{"formula": "gas-phase TiH3Br···AlH3 adduct formed prior to ligand exchange to TiH4 and AlH2Br", "case": "spin singlet", "xc": "ωB97M-V//ωB97X-D3(BJ)", "remark": "not checked against measurements", "enthalpy relative to the separated reactants at 298 K [kJ/mol]": -177.1}
{"formula": "RhCl(CO)2(ads) → Rh(CO)2(ads) + Cl(ads) on Rh(211) at a Si precoverage of 3.7 nm⁻²", "case": "cell cross-section 1.07 nm^2", "xc": "RPBE//rev-vdW-DF2", "remark": "no saddle, as the path falls straight to the products", "E_a,app along the proposed path (gas-phase reactant as reference) [eV]": -2.78}
{"formula": "silicon", "case": "Au-Fe pair (Au_Si–Fe_i), charge 0, spin 3/2, about Cs symmetry, nucleus: Si with 4 Si at 2.34 to 2.41 Å and 1 Fe at 2.40 Å, 2.4 Å from the atom with the most spin, mean of 2 alike", "xc": "DD-PBE0 on HSE06 geometries", "remark": "the isotropic part lacks core polarization", "A_iso(²⁹Si) [MHz]": 2.25, "anisotropic part b of the silicon-29 hyperfine interaction (where A∥ = a + 2b) [MHz]": 1.97}
{"formula": "TiN(001)/P4mm-KNbO3(001)/TiN(001) capacitor under short-circuit boundary conditions", "case": "17 cation planes thick, ending in KO, rock-salt TiN strained to fit the film, started as one domain, polarity named as it started, planes counted from the interface that the polarization points away from", "xc": "r2SCAN+rVV10", "remark": "not checked against measurements; the electrode is strained by up to 6.0%; the film split into two opposed domains, so its polarization and field are only means", "polar cation–anion off-centring along the film normal in cation layer 1 [angstrom]": 0.38, "polar cation–anion off-centring along the film normal in cation layer 2 [angstrom]": 0.19, "polar cation–anion off-centring along the film normal in cation layer 3 [angstrom]": 0.13, "polar cation–anion off-centring along the film normal in cation layer 4 [angstrom]": 0.17, "polar cation–anion off-centring along the film normal in cation layer 5 [angstrom]": 0.10, "polar cation–anion off-centring along the film normal in cation layer 6 [angstrom]": 0.14}
{"formula": "CO on clean InAs(110)", "case": "molecularly adsorbed at 0.64 per nm²", "xc": "ωB97M-V//r2SCAN+rVV10", "remark": "the same calculation in r2SCAN+rVV10 missed its lab check", "E_ads (negative for stable adsorption) [eV]": -0.32}
{"formula": "initially bare Ru(0001), then modified (added S: 1.3 per nm²)", "case": "recoil ejection of S from the surface, kick along the outward normal to the S atom, which has 3 S-Ru bonds to the surface and is outermost, 0.76 nm² cell at 0 K, one trajectory after a recoil of 6.482 eV", "xc": "r2SCAN molecular dynamics", "S rise (t = 8.76 fs) [angstrom]": 0.53, "S rise (t = 19.39 fs) [angstrom]": 1.06, "S rise (t = 33.94 fs) [angstrom]": 1.58, "S rise (t = 51.18 fs) [angstrom]": 2.01, "S rise (t = 80.8 fs) [angstrom]": 2.54}
{"formula": "gallium(III) arsenide", "case": "Ir interstitial (Ir_i), lowest-energy structure taken separately for each charge", "xc": "DFT (r2SCAN)", "min eig(P_ij), elastic dipole tensor, q = -1, E_F − E_VBM = 0 (positive for expansion) [eV]": 7.1, "intermediate principal double-force moment of the defect (elastic dipole, positive = expansive), charge -1, Fermi level at the top of the valence band [eV]": 7.5, "P_1 in the -1 charge state for E_F = E_v (elastic dipole principal values ordered P_1 ≥ P_2 ≥ P_3, positive for dilatation of the crystal) [eV]": 10.1}
{"formula": "yttrium and tantalum co-doped o-HfO2 (Pbcn), dopant contents 6.25% Y and 6.25% Ta of cation sites", "case": "coherent with the (001) plane of the polar phase at 0% biaxial strain, in its own most stable orientation, one SQS supercell (Hf28Y2Ta2O64)", "xc": "DFT (r2SCAN)", "remark": "not checked against measurements", "computed E_g (counting any defect levels) [eV]": 4.6}
{"formula": "ordered AlSb0.5As0.5", "sg": "P-4m2", "case": "Ni interstitial (Ni_i), alloy with an ordered atomic arrangement", "xc": "hybrid DFT (HSE06)", "closest nickel–arsenic distance, charge state +1 [angstrom]": 2.46, "closest nickel–aluminum distance, charge state 0 [angstrom]": 2.41}
{"formula": "VC", "sg": "Fm-3m", "case": "B trapped at a vacancy of C, B next to 6 V, including the vacancy's formation, B taken from α-rhombohedral B, removed C referred to the pure element", "xc": "PBEsol on rescaled r2SCAN geometries", "remark": "not checked against measurements; run without spin, though r2SCAN would give the crystal moments", "solution energy E_sol excluding zero-point energy [eV]": 0.17}
{"formula": "hydroxylated anatase TiO2(001), with 4.7 terminal OH per nm²", "case": "O atom (in C2H5O; bonded to C, and to Ti of the surface; accepting an H bond from O) of the adsorbed product of the step OH* + EtOH → OEt* + H2O, coverage 0.78 per nm²", "xc": "r2SCAN on r2SCAN+rVV10 geometries", "remark": "the real surface's full reconstruction is left out; the product may have lower forms", "Bader atomic charge q(O) in the electronic ground state [e]": -1.13, "q_Bader(O) with the core hole (hole charge included) [e]": -0.69, "number of electrons gained by the adsorbate on core-hole formation from Bader analysis, which overestimates the charge transfer": 0.38}
{"formula": "gaseous InHBr2", "case": "name: dibromohydridoindium", "xc": "binary-encounter-Bethe (BEB) theory on G0W0 levels//ωB97X-D3(BJ)", "remark": "not checked against measurements", "electron kinetic energy at the ionisation cross-section peak (E_peak) [eV]": 64}
{"formula": "interstitial-type Ga defect near the boundary of non-crystalline Al2O3 on non-crystalline InGaZn4O7", "case": "0.2 Å into the amorphous Al2O3 from interface 1, bonded to 4 O at charge +3, bonded to 3 O + 2 Zn at charge +1, Fermi level at the VBM of amorphous InGaZn4O7, against α-Ga", "xc": "hybrid DFT (HSE06)", "remark": "one site in one model; a hybrid's energy for a metal is a doubtful reference; not checked against measurements", "E^f (q = +1) [eV]": -1.58}
{"formula": "interstitial Co in amorphous Nb2O5", "case": "mean of per-cell minimum-energy sites", "xc": "DFT (r2SCAN)", "remark": "not checked against measurements; a learned potential made the glass; charge or spin leaves the guest in some cells; an electronic state is unsure", "transition level ε(0/+) measured from the VBM [eV]": 2.94}
{"formula": "diffusion of the pair of substitutional Cu and a vacancy on Rh sites along the Σ3 (111)[1-10] symmetric tilt grain boundary in CsCl-type RhAl", "xc": "RPBE", "remark": "not checked against measurements; a path might leave an antisite behind", "activation energy for migration along [1-10] [eV]": 1.84, "activation energy for migration along [11-2] [eV]": 1.84, "lowest activation energy for migration along the boundary minus that in the bulk [eV]": -1.27, "migration barrier in the easiest direction minus the bulk's, plus the segregation energy [eV]": -2.16}
{"formula": "gaseous Ru(Me-amd)2(CO)", "case": "name: carbonylbis(N,N'-dimethylacetamidinato)ruthenium", "xc": "G0W0@ωB97X-D3(BJ)//ωB97X-D3(BJ)", "remark": "not checked against measurements", "IE of occupied level 1, numbered from the top with degenerate levels merged [eV]": 6.8, "IE of occupied level 2, numbered from the top with degenerate levels merged [eV]": 7.3, "IE of occupied level 3, numbered from the top with degenerate levels merged [eV]": 7.6, "IE of occupied level 4, numbered from the top with degenerate levels merged [eV]": 7.9, "IE of occupied level 5, numbered from the top with degenerate levels merged [eV]": 8.9, "IE of occupied level 6, numbered from the top with degenerate levels merged [eV]": 9.4}
{"formula": "a Ge dangling bond (backed by three Si) near the interface of SiO2 on relaxed Si0.75Ge0.25(001)", "case": "0.5 Å into the Si0.75Ge0.25 from interface 2, total charge 0, reaction: Ge• + H2O → Ge-OH + H", "xc": "LC-ωPBE + transition-state theory with a kT/h prefactor", "remark": "one path at one site in one model; the released atom ends up bonded, not free; not checked against measurements", "decadic logarithm of the forward rate constant in 1/s, corrected for zero-point energy, at 125 °C": -10.5, "decadic logarithm of the forward rate constant in 1/s, corrected for zero-point energy, at 400 °C": -0.7}
{"formula": "wurtzite GaN", "sg": "P63mc", "case": "Ca on Ga's site next to Cd on Ga's site, charge +1, spin 3/2, about C1 symmetry, nucleus: Ca with 4 N at 2.19 to 2.26 Å, part of the defect, 2.26 Å from the atom with the most spin", "xc": "r2SCAN on HSE06 geometries", "remark": "a state with opposed spins is lower; the ground state is unsure; the isotropic part lacks core polarization", "isotropic ⁴³Ca hyperfine coupling a [MHz]": -2.32, "anisotropic ⁴³Ca hyperfine constant b (A∥ = a + 2b) [MHz]": -1.81}
{"formula": "4H-silicon carbide", "sg": "P63mc", "case": "As-Ti pair (As_Si–Ti_Si), 4H polytype, charge 0, spin 1/2, on the hexagonal site of Si and the quasi-cubic site of Si, about Cs symmetry, nucleus: Si with 4 C at 1.85 to 1.91 Å, 2.96 Å from the atom with the most spin, mean of 2 alike", "xc": "hybrid DFT (HSE06)", "remark": "the isotropic part lacks core polarization", "A_iso(²⁹Si) [MHz]": -10.7, "anisotropic part b of the silicon-29 hyperfine interaction (where A∥ = a + 2b) [MHz]": -0.65}
{"formula": "gas-phase dissociative ionization e⁻ + PdCl2(cod) → PdCl(cod) + Cl⁺ + 2 e⁻", "case": "cod: 1,5-cyclooctadiene", "xc": "ωB97M-V//ωB97X-D3(BJ)", "remark": "not checked against measurements", "thermochemical threshold at 0 K [eV]": 15.80}
{"formula": "indium gallium oxide (amorphous, 1 In per 2 Ga)", "case": "In atom (bonded to 6 O at 2.09 to 2.39 Å), no defects, quench #4", "xc": "r2SCAN with semicore states", "remark": "such values missed their lab check, which had only other elements; a learned potential made the glass", "¹¹⁵In quadrupolar coupling constant C_Q [MHz]": 243}
{"formula": "clean Al(111) surface after addition of 10.9 Cl/nm²", "case": "recoil ejection of AlCl2 from the surface, center-of-mass impulse on AlCl2 along the outward normal, with its Al atom 1.96 Å below the highest atom and 2 Al-Cl bonds to the substrate, cell area 0.83 nm², T = 0 K", "xc": "RPBE on r2SCAN geometries", "remark": "the same calculation in r2SCAN missed its lab check on differences between elements' cohesive energies", "ΔE for removal of neutral AlCl2 to infinity (all atoms frozen) [eV]": 2.79}
{"formula": "θ-aluminium oxide", "case": "Al-site Mg (Mg_Al), charge 0, spin 1/2, on the Al site with 6 O at a mean 1.93 Å, about C1 symmetry, nucleus: O with 3 Al at 1.77 to 1.87 Å, 2.64 Å from the atom with the most spin", "xc": "hybrid DFT (HSE06)", "remark": "HSE06, which gave the structure, may spread the hole too far", "¹⁷O A-tensor eigenvalue of smallest magnitude [MHz]": -0.07, "intermediate-magnitude principal value of the ¹⁷O hyperfine tensor [MHz]": -0.22, "¹⁷O HFC principal value A_ii (greatest in magnitude) [MHz]": -28.0, "core-polarization contribution to the ¹⁷O isotropic hyperfine coupling constant [MHz]": 7.44}
{"formula": "substrate-free Hf0.5Zr0.5O2 film with a thickness of 6 cation layers, cut parallel to the (001) plane of the polar Pca21 crystal", "case": "[001] polar axis, layer-by-layer Hf/Zr ordering, NH3 adsorption on both faces (2 per face per 26 Å²), faces assigned by as-cut polarity", "xc": "r2SCAN+rVV10", "remark": "not checked against measurements; the lowest empty level may be a vacuum state; the film left that phase as it relaxed, and what it became depends on the search; sensitive to the arrangement of H; the k-mesh can miss a band edge", "depth of the conduction band minimum below the vacuum level of the negative polar face [eV]": 0.48, "computed E_g (counting any surface states) [eV]": 3.9}